Computed values

PET-OMat-S (machine-learned potential) run on TiCoNi6 (space group P4/mmm), Mn substituting for Ni (site 2 of 2), 1 in 24 finished: energy of substitution = 0.2 eV
DFT-r2SCAN run on Mg₃Cd₂Zn₃O₈ (space group Pm), point defect Al(Zn) (site 3 of 3), 1 of 6 replaced finished: energy of substitution = -3.4 eV
SevenNet-0 (machine-learned potential) run on Ti₈MnCu₃ (space group P4/mmm), point defect Ni(Cu) (site 1 of 2), 1 of 12 replaced finished: energy of substitution = -0.3 eV
MACE-MPA-0 (machine-learned potential) run on pilsenite (Bi₄Te₃), point defect Cd(Bi) (3-fold site), 1 of 16 replaced finished: energy of substitution = 0.6 eV
DFT-PBEsol run on BeCd3Se4 (space group P-43m), Tl substituting for Cd, 1 in 12 finished: energy of substitution = 1.4 eV
DFT-PBEsol run on Ba₈AuN₂ (space group P1̄), point defect C(N), 1 of 6 replaced finished: energy of substitution = 3.3 eV
DFT-r2SCAN run on SrZnSi (space group P6₃/mmc), point defect Ge(Si), 1 of 8 replaced finished: energy of substitution = -0.3 eV
r2SCAN+D3(BJ)-ATM run on Sn₃Ge₈Si (space group P3m1), point defect Al(Si), 1 of 4 replaced (remark: doubtful) finished: energy of substitution = -0.2 eV
DFT-PBEsol run on Au₄GeSb₃ (space group Pm3̄m), point defect Ni(Au) (next to 6 Sb), 1 of 16 replaced (remark: doubtful) finished: energy of substitution = -0.2 eV
AM05 run on MoPAs (space group C2/m), point defect Te(P), 1 of 12 replaced (remark: doubtful: it includes the strain energy of another functional's geometry) finished: energy of substitution = 1.8 eV
DFT-PBEsol run on Ga4SnSb2Te (space group I-42m), Bi substituting for Te, 1 in 4 finished: energy of substitution = 0.8 eV
SevenNet-0 (machine-learned potential) run on alpha-AgGaO₂, point defect H(O), 1 of 14 replaced finished: energy of substitution = 2.8 eV
MACE-MPA-0 (machine-learned potential) run on In₃N₂As (space group P3m1), point defect Ga(In) (site 1 of 6), 1 of 18 replaced finished: energy of substitution = -0.8 eV
DFT-PBEsol run on SrH₂O₂ (space group Pnma), point defect Pb(Sr), 1 of 8 replaced finished: energy of substitution = 4.3 eV
DFT-PBEsol run on chalcopyrite CdSiAs₂ (space group I4̄2d), point defect Se(As), 1 of 16 replaced finished: energy of substitution = 0.4 eV
DFT-HSE06 run on InAl₂P₃ (space group P3m1), point defect Zn(Al) (site 4 of 4), 1 of 16 replaced (remark: doubtful: it includes the strain energy of another functional's geometry) finished: energy of substitution = 1.7 eV